compound & system & functional & remark & result \\
\hline
amorphous In-Ga-Zn-O (In:Ga:Zn = 1:4:1) & O atom (bonded to 1 In and 2 Ga; 3.94 Å from the defect) at interstitial H (charge -1; as H on metal; nearest metals In at 1.9 Å, In at 2.1 Å, Ga at 2.8 Å, In at 3.0 Å and Ga at 3.0 Å) & LAK on r2SCAN geometries & such values missed their lab check; a learned potential made the glass; usually not the lowest form at this charge & ¹⁷O NMR quadrupolar coupling parameter C_Q 5.61 MHz \\
amorphous In-Ga-Zn-O (In:Ga:Zn = 3:1:2) & O atom (bonded to 2 In and 2 Zn; 3.90 Å from the defect) at interstitial H (charge +1; as a hydroxyl; nearest metals Ga at 2.3 Å, In at 2.7 Å, In at 2.7 Å, In at 2.9 Å and In at 2.9 Å) & LAK on r2SCAN geometries & such values missed their lab check; a learned potential made the glass; includes a lasting rearrangement of the glass & ¹⁷O NMR quadrupolar coupling parameter C_Q 1.95 MHz \\
amorphous In-Ga-Zn-O (In:Ga:Zn = 2:1:3) & O atom (bonded to 2 In and 1 Ga; 3.04 Å from the defect) at an O vacancy (charge +2; the missing O was bonded to 3 In and 1 Ga; nearest metals In at 2.2 Å, In at 2.3 Å, In at 2.5 Å, Ga at 2.6 Å and Ga at 3.1 Å) & DFT (r2SCAN) & such values missed their lab check; a learned potential made the glass & ¹⁷O NMR quadrupolar coupling parameter C_Q 5.01 MHz; asymmetry ηQ of the quadrupole coupling tensor 0.19 \\
amorphous In-Ga-Zn-O (In:Ga:Zn = 3:2:1) & O atom (bonded to 1 In and 2 Ga at 1.79 to 2.04 Å), melt-quench model no. 7, without defects & HSE06 on r2SCAN geometries & such values missed their lab check; a learned potential made the glass & ¹⁷O NMR quadrupolar coupling parameter C_Q 6.25 MHz \\
amorphous Ga-Zn oxide (Ga:Zn = 1:1) & O atom (bonded to 2 Ga and 1 Zn; 3.21 Å from the defect) at an O vacancy holding two H (charge +2; as one H on metal and a hydroxyl; the missing O was bonded to 1 Ga and 2 Zn; nearest metals Ga at 1.7 Å, Zn at 2.1 Å, Zn at 2.1 Å, Zn at 2.9 Å and Zn at 3.8 Å) & LAK on r2SCAN geometries & such values missed their lab check; a learned potential made the glass & ¹⁷O NMR quadrupolar coupling parameter C_Q 4.39 MHz \\
amorphous Ga-Zn-O with Ga:Zn = 2:1 & O atom (bonded to 2 Ga and 1 Zn; 3.60 Å from the defect) at interstitial H (charge -1; as a hydroxyl; nearest metals Ga at 2.4 Å, Zn at 2.7 Å, Ga at 2.8 Å, Ga at 3.0 Å and Ga at 3.0 Å) & HSE06 on r2SCAN geometries & such values missed their lab check; a learned potential made the glass; metals trap two of the electrons & ¹⁷O NMR quadrupolar coupling parameter C_Q 5.90 MHz \\
amorphous In-Ga-O with In:Ga = 1:1 & O atom (bonded to 3 In; to 3 In and 1 Ga without the defect; 2.26 Å from the defect) at an O vacancy with one H 3.2 Å away (charge -1; as H on metal; the missing O was bonded to 3 In and 1 Ga; the metals nearest to the vacant site are Ga at 1.7 Å, In at 1.8 Å, In at 2.5 Å, Ga at 3.6 Å and Ga at 3.7 Å) & HSE06 on r2SCAN geometries & such values missed their lab check; a learned potential made the glass; metals trap two of the electrons, and in HSE06 such forms are almost never as stable as charge +1 & ¹⁷O NMR quadrupolar coupling parameter C_Q 4.21 MHz \\
amorphous In-Ga-O with In:Ga = 2:1 & O atom (bonded to 2 In and 1 Ga; 3.70 Å from the defect) at interstitial H (charge +1; as a hydroxyl; nearest metals In at 2.5 Å, Ga at 2.6 Å, In at 2.6 Å, Ga at 2.8 Å and In at 2.8 Å) & HSE06 on r2SCAN geometries & such values missed their lab check; a learned potential made the glass & ¹⁷O NMR quadrupolar coupling parameter C_Q 5.69 MHz \\
amorphous In-Ga oxide (In:Ga = 1:5) & O atom (bonded to 3 Ga; 2.88 Å from the defect) at an O vacancy holding one H (charge -1; as H on metal; the missing O was bonded to 3 Ga; nearest metals Ga at 1.4 Å, Ga at 1.9 Å, Ga at 2.0 Å, Ga at 3.2 Å and Ga at 3.5 Å) & HSE06 on r2SCAN geometries & such values missed their lab check; a learned potential made the glass; metals trap two of the electrons, and in HSE06 such forms are almost never as stable as charge +1 & ¹⁷O NMR quadrupolar coupling parameter C_Q 5.77 MHz \\
amorphous In-Ga-Zn-O (In:Ga:Zn = 1:2:1) & O atom (bonded to 1 In and 2 Ga; 3.66 Å from the defect) at an O vacancy holding one H (charge -1; as H on metal; the missing O was bonded to 1 In, 1 Ga and 1 Zn; nearest metals Zn at 1.7 Å, Ga at 1.9 Å, In at 2.6 Å, Ga at 3.0 Å and Ga at 3.4 Å) & DFT (r2SCAN) & such values missed their lab check; a learned potential made the glass; it may ionize in a larger cell; metals trap two of the electrons, and in HSE06 such forms are almost never as stable as charge +1 & ¹⁷O NMR quadrupolar coupling parameter C_Q -3.57 MHz; asymmetry ηQ of the quadrupole coupling tensor 0.80 \\
amorphous In-Zn oxide (In:Zn = 1:3) & O atom (neighbours Zn at 1.95 Å (which has 4 O), Zn at 2.03 Å (5 O), Zn at 2.11 Å (4 O), In at 2.19 Å (5 O); 1.75 Å from the defect) at an O vacancy (charge +2; the missing O was bonded to 1 In and 2 Zn; nearest metals Zn at 2.2 Å, In at 2.2 Å, Zn at 2.2 Å, Zn at 2.5 Å and Zn at 2.8 Å) & HSE06 on r2SCAN geometries & such values missed their lab check; a learned potential made the glass; the sign means little, as η is near 1 & ¹⁷O NMR quadrupolar coupling parameter C_Q 2.95 MHz; asymmetry ηQ of the quadrupole coupling tensor 0.95 \\
amorphous In-Ga-Zn-O (In:Ga:Zn = 1:1:4) & O atom (of a hydroxyl; neighbours Zn at 2.04 Å (which has 5 O), Zn at 2.04 Å (4 O), Zn at 2.09 Å (4 O); H at 1.002 Å; 1.0 Å from the defect) at interstitial H (charge -1; as a hydroxyl; nearest metals Zn at 2.3 Å, Zn at 2.5 Å, Zn at 2.5 Å, Zn at 2.6 Å and Ga at 2.9 Å) & DFT (r2SCAN) & such values missed their lab check; a learned potential made the glass; it may ionize in a larger cell; metals trap two of the electrons, and in HSE06 such forms are almost never as stable as charge +1; includes a lasting rearrangement of the glass; the sign means little, as η is near 1 & ¹⁷O NMR quadrupolar coupling parameter C_Q 3.78 MHz; asymmetry ηQ of the quadrupole coupling tensor 0.92 \\
amorphous In-Zn-O with In:Zn = 1:1 & O atom (neighbours Zn at 1.96 Å (which has 4 O), In at 2.11 Å (5 O), In at 2.17 Å (4 O), In at 2.37 Å (6 O); 2.52 Å from the defect) at an O vacancy (charge +2; the missing O was bonded to 4 In; nearest metals In at 2.2 Å, In at 2.3 Å, In at 2.4 Å, In at 2.8 Å and Zn at 3.2 Å) & DFT (r2SCAN) & such values missed their lab check; a learned potential made the glass & ¹⁷O NMR quadrupolar coupling parameter C_Q -2.76 MHz; asymmetry ηQ of the quadrupole coupling tensor 0.62 \\
amorphous In-Ga-Zn-O (In:Ga:Zn = 2:3:1) & O atom (bonded to 3 In and 1 Zn; 2.74 Å from the defect) at an O vacancy (charge +2; the missing O was bonded to 3 In and 1 Ga; nearest metals In at 2.4 Å, In at 2.4 Å, In at 2.5 Å, Ga at 2.6 Å and Ga at 2.6 Å) & DFT (r2SCAN) & such values missed their lab check; a learned potential made the glass; includes a lasting rearrangement of the glass; the sign means little, as η is near 1 & ¹⁷O NMR quadrupolar coupling parameter C_Q -2.54 MHz; asymmetry ηQ of the quadrupole coupling tensor 0.91 \\
amorphous In-Ga-O with In:Ga = 1:2 & O atom (bonded to 1 In and 2 Ga; 2.92 Å from the defect) at an O vacancy holding one H (charge +1; as H on metal; the missing O was bonded to 2 Ga; nearest metals Ga at 1.8 Å, Ga at 2.0 Å, Ga at 2.7 Å, In at 3.3 Å and In at 3.6 Å) & DFT (r2SCAN) & such values missed their lab check; a learned potential made the glass & ¹⁷O NMR quadrupolar coupling parameter C_Q 4.73 MHz; asymmetry ηQ of the quadrupole coupling tensor 0.30 \\
amorphous-phase InGaZnO4 & O atom (bonded to 2 In and 1 Ga; 3.55 Å from the defect) at interstitial H (charge +1; as a hydroxyl; nearest metals Ga at 2.3 Å, In at 2.5 Å, Zn at 2.5 Å, In at 2.8 Å and In at 3.4 Å) & DFT (r2SCAN) & such values missed their lab check; a learned potential made the glass; includes a lasting rearrangement of the glass & ¹⁷O NMR quadrupolar coupling parameter C_Q 4.99 MHz; asymmetry ηQ of the quadrupole coupling tensor 0.43 \\